DFT results

crystal; space group; system; theory; r²SCAN adsorption energy of CO [eV]
monoclinic As2MnRu(10-1); P21/m, monoclinic; slab: large; r2SCAN meta-GGA; -0.661